First-principles data

transition-state theory on r2SCAN+rVV10 run on clean Cu(100), bis(ethylcyclopentadienyl)ruthenium adsorbed on a full inhibitor layer of butanethiol (bound by BuSH → C4H9S* + ½ H2; 5.9 per nm²), less one molecule per cell,, supercell area 1.01 nm², p_gas = 10 Pa (remark: not checked against measurements; crowded by its periodic images; the reference layer relaxed to a lower form; with estimated vibrations) finished: lg θeq for molecular adsorption at 250 °C, with no reactions considered = -8.5
transition-state theory on optB88-vdW//r2SCAN+rVV10 run on clean W(110), tris(dimethylamino)silane adsorbed on a full inhibitor layer of aniline (bound by aniline → C6H6N* + ½ H2; 2.7 per nm²), less one molecule per cell,, supercell area 1.48 nm², p_gas = 10 Pa (remark: not checked against measurements; with estimated vibrations) finished: lg θeq for molecular adsorption at 250 °C, with no reactions considered = -3.8
transition-state theory on r2SCAN+rVV10 run on amorphous HfO2 with 6.7 OH/nm², trichloro(cyclopentadienyl)hafnium adsorbed on a full inhibitor layer of aniline (bound by aniline + OH* → C6H6N* + H2O; 4.2 per nm²), supercell area 1.19 nm², p_gas = 10 Pa (remark: not checked against measurements; one patch of a glass that a learned potential made; with estimated vibrations) finished: lg θeq for molecular adsorption at 250 °C, with no reactions considered = -9.0
transition-state theory on r2SCAN+rVV10 run on clean TiN(100) surface, tricarbonyl(trimethylenemethane)ruthenium adsorbed on a full inhibitor layer of acetone (bound by acetone → C3H5O* + ½ H2; 3.4 per nm²), less one molecule per cell,, supercell area 1.78 nm², p_gas = 10 Pa (remark: not checked against measurements; with estimated vibrations) finished: lg θeq for molecular adsorption at 250 °C, with no reactions considered = -6.8
transition-state theory on optB88-vdW//r2SCAN+rVV10 run on amorphous SiO2 with 4.1 OH/nm², (1,3-cyclohexadiene)(methylcyclopentadienyl)iridium adsorbed on a full inhibitor layer of (dimethylamino)trimethylsilane (bound by SiMe3(NMe2) + H* → SiC3H9* + C2H7N; 2.8 per nm²), less one molecule per cell,, supercell area 1.45 nm², p_gas = 10 Pa (remark: not checked against measurements; one patch of a glass that a learned potential made; the slab has a lower form; with estimated vibrations) finished: lg θeq for molecular adsorption at 250 °C, with no reactions considered = -6.3